First-principles data

We ran DFT-r2SCAN on a C-for-La substitution in A-type La<sub>2</sub>O<sub>3</sub> (+1 charge state, O sites with CN = 4, 4 and 4, point group C1) (remark: the structure may be metastable in r2SCAN) and found that its average distance between the defect C atom and 3 neighboring O atoms is 1.301 Å and its net spin magnetic moment is 0 μ_B.